Simulation summary

When an O atom (of a hydroxyl; neighbours Zn at 2.00 Å (which has 4 O), In at 2.14 Å (5 O), In at 2.15 Å (5 O); H at 0.980 Å; 0.98 Å from the defect) at an O vacancy with two H 3.6 and 3.9 Å away (charge +2; as one H on metal and a hydroxyl; the missing O was bonded to 1 In and 3 Zn; the metals nearest to the vacant site are Zn at 1.7 Å, Zn at 2.2 Å, Zn at 2.2 Å, In at 2.5 Å and Zn at 3.0 Å) in amorphous In-Ga-Zn oxide (In:Ga:Zn = 2:1:3) is calculated with HSE06 ΔSCF on r2SCAN geometries (remark: a learned potential made the glass; without the cell's charged background, about 0.2 eV higher per unit of positive charge), the XPS chemical shift ΔEb of the O 1s level relative to its mean in the defect-free film is 2.03 eV.

When the ligand transfer F* + HBr → Br* + HF, which hands Br to a top In atom (originally bonded to 3 O and 3 F) on fluorinated bixbyite In2O3(111) with 3.4 F/nm² (cell area 1.78 nm²) is calculated with ωB97M-V//r2SCAN+rVV10 (remark: r2SCAN+rVV10 missed its lab check on barriers; a barrierless path may exist), the ETS relative to the separated reactants is 0.26 eV and the Ea,rev (from the adsorbed products) is 1.40 eV.

We ran LAK on r2SCAN geometries on an O atom (bonded to 2 In and 1 Ga at 1.83 to 2.13 Å) in non-crystalline In–Ga–Zn oxide with [In]:[Ga]:[Zn] = 3:2:1 (quenched structure 7, no defects) (remark: such values missed their lab check; a learned potential made the glass) and found that its ¹⁷O quadrupole coupling constant (C_Q) is 4.84 MHz.

We ran r2SCAN+rVV10 on hexagonal 2H-MoTe2 (P63/mmc) with Mo sites 4.17% occupied by Ru (5.4×10²⁰ dopants/cm³) (bulk layered crystal, periodic array of neutral dopants, at the undoped r2SCAN+rVV10 lattice, site symmetry mm2) (remark: not checked against measurements; another form is close in energy, and other methods may prefer it) and found that its stress-free strain along c is -0.118 %, its fractional change in lattice spacing normal to c if the supercell were relaxed is 0.100 %, its linear lattice strain per unit dopant concentration is 0.51 Å3 and its computed Eg(strained) − Eg(unstrained) for the dopant-induced lattice strain alone is -0.009 eV.